formation of the CoF(NH2)⁺/F⁻ ion pair in electron collisions with free CoF2(NH2) molecules; PBE0-D3(BJ)//ωB97X-D3(BJ) (remark: not checked against measurements; a ground state's spin is unsure); thermochemical threshold energy at 0 K 9.33 eV
surface decomposition of MoI2* to MoI* + I* on the Si termination of tetragonal-phase MoSi2(112); harmonic transition-state theory on RPBE//rev-vdW-DF2; log10 of the forward rate constant in s⁻¹ (200 °C) 9.0; log10 of the forward rate constant in s⁻¹ (300 °C) 9.6; log10 of the forward rate constant in s⁻¹ (400 °C) 10.0; log10 of the backward rate constant in s⁻¹ (300 °C, per site at unit coverages) 9.2
SiH3(NiPr2) adsorbed on Si(100)-(2×1), with one H on each dimer atom, coverage 0.85 per nm², intact; r2SCAN+rVV10; net Bader charge on the adsorbate -0.01 e; vacuum level shift on adsorption -0.30 eV
bare Cu(111) slab, reaction HfCp(NMe2)3 → C11H22HfN3* + H* (by C-H scission; HfCp(NMe2)3 = (cyclopentadienyl)tris(dimethylamido)hafnium) at a full inhibitor layer of ethanol (bound by EtOH → C2H5O* + ½ H2; 4.7 per nm²), 1.48 nm² supercell, gas pressure 10 Pa; transition-state theory on optB88-vdW//r2SCAN+rVV10 (remark: not checked against measurements; the inhibitors move aside, over an unknown barrier; with estimated vibrations); Arrhenius activation energy of the reaction from the adsorbed state (250 °C) 1.17 eV; log10 of the rate constant of the reaction from the adsorbed state in s⁻¹ (250 °C) 1.5; log10 of the reaction probability per collision (250 °C) -11.2
gaseous RhCl3, name: rhodium trichloride; PBE0-D3(BJ)//ωB97X-D3(BJ) (remark: a ground state's spin is unsure); electronic energy of the triplet relative to the singlet -0.14 eV; electronic energy of the quintet relative to the singlet 0.16 eV
monoclinic hafnium dioxide [P21/c], O_i, total magnetization (μB): 0 for q = +2, 1 for q = +1; HSE06 (remark: a lower electronic state was found; the host also self-traps holes; such energies were too low in their lab check); vertical photoionization energy (hole release from charge +2) 4.90 eV
Ga2O3 in the amorphous phase, Ga atom (neighbours O at 1.88, 1.90, 1.95 and 2.08 Å; H at 1.59 Å; nearest metal Ga at 2.94 Å; 1.59 Å from the defect) at an O vacancy holding one H (charge 0; as H on metal; the missing O was bonded to 3 Ga; nearest metals Ga at 1.7 Å, Ga at 1.9 Å, Ga at 2.1 Å, Ga at 2.8 Å and Ga at 3.1 Å); r²SCAN (remark: a learned potential made the glass; this form is never the stable one in HSE06); net s spin on the atom (in its PAW sphere) 0.008 electrons; net p spin on the atom (in its PAW sphere) 0.008 electrons; net d spin on the atom (in its PAW sphere) 0.002 electrons
amorphous In-Ga-Zn oxide (In:Ga:Zn = 4:1:1), O atom (bonded to 3 In and 1 Ga at 1.97 to 2.35 Å), defect-free, quenched sample 4; r²SCAN (remark: such values missed their lab check; a learned potential made the glass); quadrupole coupling C_Q of ¹⁷O 2.30 MHz; field-gradient asymmetry η 0.40
gas-phase reaction AlH2(SiMe3) → AlH + SiHMe3; CCSD(T)//PBE0-D3(BJ) (remark: not checked against measurements); activation enthalpy at 298 K (one step) 159.1 kJ/mol
cubic strontium titanium oxide [Pm-3m], In_Sr; DD-RSH-CAM (remark: a further charge may be stable; this method missed its lab check); highest stable charge 1 e; lowest stable charge -1 e
subsurface interstitial C under the Ru(0001) surface, 1.7 C atoms/nm², most stable site 2.15 to 4.3 Å deep; RPBE on rescaled rev-vdW-DF2 geometries (remark: the same calculation in rev-vdW-DF2 missed its lab check on pure metals); absorption energy (C taken from gaseous CH4 minus 2 H2, negative if exothermic) 3.14 eV; energy relative to C on the surface 1.71 eV
ZnEt2 adsorbed on bare α-Al2O3(0001), molecular adsorption, coverage 0.73 nm⁻²; RPBE-D3//r2SCAN+rVV10 (remark: not checked against measurements; at best metastable, as a reacted form is lower in r2SCAN+rVV10); adsorption energy (negative if bound) -1.83 eV
pseudomorphic V on the bare Ti-face of TiN(111), film thickness of 3 monolayers; r2SCAN+rVV10 (remark: the slab's magnetism may be an artefact); work function 3.69 eV; shortest distance from the first layer to substrate Ti 2.67 Å; Bader charge per atom of the first layer -0.23 e; magnitude of the top layer's Hirshfeld spin moment per atom 2.39 μB; top layer's d-band centre relative to the Fermi level 0.79 eV
otherwise adsorbate-free GaN(10-10) surface, reaction In(CH3)2* → InCH3* + CH3* (decomposition of an adsorbed fragment; the group's CH3 moves to a surface Ga atom that is three or more bonds from its site, and its In atom bonds to a surface N atom that is two bonds from its site) at two bonded surface atoms (Ga-H and N-In(CH3)2), periodic surface cell, 1.32 nm²; RPBE//r2SCAN+rVV10 (remark: not checked against measurements; the surface rearranged as it relaxed); reaction energy -0.28 eV; reaction energy (to the product, at the best site found) -0.75 eV
the reaction CH3CH2CH2* → CH3CH2CH* + H* on Rh(211); rev-vdW-DF2; C-H distance in the transition state (breaking bond) 1.64 Å; magnitude of the transition state's imaginary frequency (rigid slab) 765 cm-1; net Bader charge on the adsorbate in the transition state -0.14 e; zero-point correction to the forward barrier -0.11 eV
Pt(111) with a terrace F coverage of 0.9 nm⁻², etch step *PtF + *F → PtF2(g) (the Pt is an adatom, and takes F from the terrace), 1.07 nm^2 surface supercell; r2SCAN+rVV10 (remark: its electronic state is in doubt); Bader charge of the reacting F atom at the transition state -0.57 e